DFT results

Task: estimate the r2SCAN result for Cr2FeNi in Cmm2.
Answer: N_3d(E_F) of Cr in states/(eV·Cr atom) 0.52, N_3d(E_F) of Fe in states/(eV·Fe atom) 0.75 and N_3d(E_F) of Ni in states/(eV·Ni atom) 0.88

Task: estimate the r2SCAN result for Cu1 O6 P2 in C2/c, no. 15 (at 300 kelvin).
Answer: phonon frequency at 50% of cumulative κ_lat (grain size 100 nm) 85 cm⁻¹ and phonon frequency at 90% of cumulative κ_lat (grain size 100 nm) 298 cm⁻¹

Q: What does r2SCAN give for Al2 Fe1 Rh1 in P4/mmm, no. 123?
A: The Curie–Weiss temperature is -271 K.

Q: What does r²SCAN + spin-orbit coupling give for N2 W1 Zn1 in P6_3/mmc, no. 194 (remark: The undoped crystal's own electrons and holes change the coefficient by 10 μV/K or more up to 10¹⁸ per cm³ at 600 K and up to 10¹⁹ at 900 K, and the second set's often at heavier doping and lower temperature too. Those values, of which some even have their sign reversed, hang on the gap, and on giving electrons and holes the same relaxation time. r2SCAN usually makes a gap too narrow. HSE06 gives these bands a gap of 0.95 eV)?
A: The ratio of a-axis electrical conductivity to relaxation time at 300 K without doping is 0.00019 ×10¹⁸ per Ω m s.

Task: estimate the r²SCAN with HSE06 band edges result for Si on the N site in alpha-SrCN2 (on the 4c site with fractional coordinates (0.42, 0.25, 0.32)).
Answer: full width at half maximum of the emission band at 300 K for hole capture at charge -1 0.57 eV

Q: What does r2SCAN give for Ta2NbIr in Ama2?
A: The Ir quadrupolar coupling constant C_Q (absolute value) is 39.9 MHz and the highest ν_NQR(Ir) is 21.2 MHz.

Task: estimate the HSE06 + spin-orbit coupling result for hole carriers in Ba1 Cu2 S2 in I4/mmm, no. 139.
Answer: thermoelectric power at 600 K and a carrier density of 1e+18 cm⁻³ 759 uV/K, thermoelectric power at 600 K and a carrier density of 1e+19 cm⁻³ 560 uV/K, thermoelectric power at 600 K and a carrier density of 1e+20 cm⁻³ 365 uV/K and thermoelectric power at 600 K and a carrier density of 1e+21 cm⁻³ 182 uV/K

Q: What does r2SCAN give for Nb1 Ti1 Zr1 in I2_12_12_1, no. 24?
A: The resistivity–mean free path product along the worst axis is 20.5 ×10⁻¹⁶ Ω m².

Q: What does r²SCAN + spin-orbit coupling give for N2 Pt1 S2 in C2/m, no. 12?
A: The electrical conductivity per relaxation time σ/τ of the undoped material at 900 K is 0.00029 ×10¹⁸ per Ω m s.

Task: estimate the r2SCAN result for YAgAu in I4mm.
Answer: electric field gradient V_zz at Au -13.5 ×10²¹ V/m² and quadrupole asymmetry parameter for gold 0.00

Task: estimate the r2SCAN result for Pb4 Pt1 in P4/nbm, no. 125.
Answer: electric field gradient V_zz at Pt 6.96 ×10²¹ V/m² and quadrupole asymmetry parameter for platinum 0.00

Q: What does r2SCAN give for Ag1 Sr5 in C2/m, no. 12?
A: The density of states at the Fermi energy is 0.77 per eV per atom and the band-structure Sommerfeld coefficient γ_band is 10.80 mJ/(mol K²).